rev-vdW-DF2 run on Pt2HfSe5Te (space group P3m1, no. 156), -1.5% biaxial strain parallel to (0001) finished: density of states N(E) averaged over approximately E_F ± 0.2 eV = 0.129 states/eV per atom
DFT (PBEsol) run on Ta2Se3 (space group P21/m) finished: density of states N(E) averaged over approximately E_F ± 0.2 eV = 0.380 states/eV per atom
hybrid DFT (HSE06) run on Zr3TiC2Sn2 (space group P3m1, no. 156), ε_[11-20] = +1.2%, uniaxial finished: density of states N(E) averaged over approximately E_F ± 0.2 eV = 0.321 states/eV per atom, strain energy per atom = 1.769 meV per atom, uniaxial tensile stress (negative in compression) = 2.840 GPa
DFT (PBEsol) run on YZr8 (space group P6/mmm) finished: density of states N(E) averaged over approximately E_F ± 0.2 eV = 0.776 states/eV per atom, Hill shear modulus = 47.88 GPa, aggregate Young's modulus Y (VRH) = 122.6 GPa, C11 = 168.4 GPa, C12 = 66.77 GPa, C13 = 43.46 GPa
WC run on Ce2STeH2 (space group P-3m1, no. 164) finished: density of states N(E) averaged over approximately E_F ± 0.2 eV = 2.029 states/eV per atom, degree of spin polarisation around E_F = 89.07 %, max. atomic spin moment m_s = 0.865 μB
WC run on D022 Al3V finished: density of states N(E) averaged over approximately E_F ± 0.2 eV = 0.252 states/eV per atom, average electron speed at the Fermi level = 2.004 10⁵ m/s
DFT (PBEsol) run on ZnRhF6 (space group R-3) finished: density of states N(E) averaged over approximately E_F ± 0.2 eV = 0.822 states/eV per atom, degree of spin polarisation around E_F = -95.44 %, max. atomic spin moment m_s = 0.516 μB
DFT (LDA) run on InAu3Ni (space group I4mm, no. 107), at p = 5 GPa finished: density of states N(E) averaged over approximately E_F ± 0.2 eV = 0.535 states/eV per atom
hybrid DFT (HSE06) run on Ni5Lu (space group P6/mmm, no. 191), ε_[0001] = +1%, uniaxial (remark: doubtful: the run may have ended in a false, metastable or unconverged electronic or spin state) finished: density of states N(E) averaged over approximately E_F ± 0.2 eV = 0.351 states/eV per atom, degree of spin polarisation around E_F = -34.49 %, max. atomic spin moment m_s = 0.841 μB
r2SCAN+SOC run on Pt5Cr (space group P4/mmm, no. 123) finished: density of states N(E) averaged over approximately E_F ± 0.2 eV = 1.185 states/eV per atom, max. atomic spin moment m_s = 2.990 μB, maximum absolute m_orb over all atomic sites = 0.058 μB
DFT (PBEsol) run on Cu6SnGe (space group P4/mmm) finished: density of states N(E) averaged over approximately E_F ± 0.2 eV = 0.315 states/eV per atom, Hill shear modulus = 45.47 GPa, aggregate Young's modulus Y (VRH) = 123.0 GPa, C11 = 186.8 GPa, C12 = 110.6 GPa, C13 = 117.3 GPa
DFT (r2SCAN) run on In2SnSe2Te2 (space group Imm2, no. 44) finished: density of states N(E) averaged over approximately E_F ± 0.2 eV = 0.297 states/eV per atom
DFT (PBEsol) run on V4W (space group I4/m, no. 87), in the WCr4 lattice finished: density of states N(E) averaged over approximately E_F ± 0.2 eV = 1.200 states/eV per atom
DFT (PBEsol) run on Zn2Mn2N (space group P4/mmm, no. 123), in the Mn2Cu2N lattice finished: density of states N(E) averaged over approximately E_F ± 0.2 eV = 0.583 states/eV per atom, degree of spin polarisation around E_F = -13.69 %, max. atomic spin moment m_s = 3.099 μB, magnetocrystalline anisotropy per atom (positive favours an easy axis over an easy plane) = 0.078 meV per atom, magnetocrystalline anisotropy energy density (positive for an easy axis) = 1.123 MJ/m³, orbital moment m_orb of the most strongly magnetic element = 0.019 μB
rev-vdW-DF2 run on W2NbS5Te (space group Cm, no. 8), -1.5% biaxial strain parallel to (010) finished: density of states N(E) averaged over approximately E_F ± 0.2 eV = 0.397 states/eV per atom, strain energy per atom = 3.853 meV per atom, average in-plane stress (σ_xx + σ_yy)/2 (tensile > 0) = -1.983 GPa
DFT (PBEsol) run on Ba3Zn2Sn4 (space group C2/m) finished: density of states N(E) averaged over approximately E_F ± 0.2 eV = 0.297 states/eV per atom, Hill shear modulus = 28.18 GPa, aggregate Young's modulus Y (VRH) = 68.38 GPa, Voigt-Reuss-Hill Poisson ratio ν_VRH = 0.213, longitudinal sound velocity v_l (polycrystalline) = 3.602 km s⁻¹, polycrystalline shear wave velocity = 2.174 km s⁻¹
DFT (LDA) run on PdPbBN (space group P4/nmm, no. 129) finished: density of states N(E) averaged over approximately E_F ± 0.2 eV = 0.157 states/eV per atom
HISS run on AlNiBa2 (space group R3m, no. 160), in the Ba2PtAl lattice finished: density of states N(E) averaged over approximately E_F ± 0.2 eV = 0.939 states/eV per atom, average electron speed at the Fermi level = 3.242 10⁵ m/s
DFT (r2SCAN) run on In4BaGeSi2 (space group P4/mmm, no. 123) finished: density of states N(E) averaged over approximately E_F ± 0.2 eV = 0.418 states/eV per atom
r2SCAN+SOC run on PtYCd2 (space group Cmcm, no. 63) finished: density of states N(E) averaged over approximately E_F ± 0.2 eV = 0.417 states/eV per atom
OFR2 run on Co2YSi2 (space group I4/mmm, no. 139), at p = 10 GPa finished: density of states N(E) averaged over approximately E_F ± 0.2 eV = 0.482 states/eV per atom
rev-vdW-DF2 run on SnSe2 (space group R-3m, no. 166), ε_[11-20] = +2%, uniaxial finished: density of states N(E) averaged over approximately E_F ± 0.2 eV = 0.210 states/eV per atom, average electron speed at the Fermi level = 2.497 10⁵ m/s, strain energy per atom = 2.596 meV per atom, uniaxial tensile stress (negative in compression) = 1.498 GPa
DFT (LDA) run on FeNbAs (space group P-62m, no. 189) (remark: not the ground state) finished: density of states N(E) averaged over approximately E_F ± 0.2 eV = 0.908 states/eV per atom, degree of spin polarisation around E_F = 18.43 %, Hill shear modulus = 97.67 GPa, aggregate Young's modulus Y (VRH) = 258.5 GPa, C11 = 368.6 GPa, C12 = 160.4 GPa
AM05+SOC run on Re3Si (space group Fm-3m, no. 225) finished: density of states N(E) averaged over approximately E_F ± 0.2 eV = 0.787 states/eV per atom
DFT (LDA) run on AgNbHf (space group I4mm, no. 107), in the HfZrAg lattice finished: density of states N(E) averaged over approximately E_F ± 0.2 eV = 1.376 states/eV per atom, average electron speed at the Fermi level = 2.540 10⁵ m/s
sX-LDA run on hcp Cu (space group P63/mmc) finished: density of states N(E) averaged over approximately E_F ± 0.2 eV = 0.227 states/eV per atom, average electron speed at the Fermi level = 14.53 10⁵ m/s
DFT (PBEsol) run on ZrY2O3 (space group P-3m1, no. 164) finished: density of states N(E) averaged over approximately E_F ± 0.2 eV = 0.407 states/eV per atom
v2-sregTM run on Al4Ag5 (space group P-1, no. 2) finished: density of states N(E) averaged over approximately E_F ± 0.2 eV = 0.213 states/eV per atom
rev-vdW-DF2 run on PbTeS4 (space group P2/m, no. 10) finished: density of states N(E) averaged over approximately E_F ± 0.2 eV = 0.299 states/eV per atom, Hill shear modulus = 9.78 GPa, aggregate Young's modulus Y (VRH) = 26.61 GPa, Voigt-Reuss-Hill Poisson ratio ν_VRH = 0.361
DFT (PBEsol) run on AgAuSc (space group I4mm, no. 107) finished: density of states N(E) averaged over approximately E_F ± 0.2 eV = 0.366 states/eV per atom, average electron speed at the Fermi level = 5.462 10⁵ m/s, Hill shear modulus = 48.00 GPa, aggregate Young's modulus Y (VRH) = 127.2 GPa, C11 = 147.5 GPa, C12 = 118.5 GPa
HISS run on Ag2IrI6 (space group R-3) finished: density of states N(E) averaged over approximately E_F ± 0.2 eV = 0.894 states/eV per atom
DFT (r2SCAN) run on Ni2VTa3 (space group Fmm2, no. 42) finished: density of states N(E) averaged over approximately E_F ± 0.2 eV = 0.946 states/eV per atom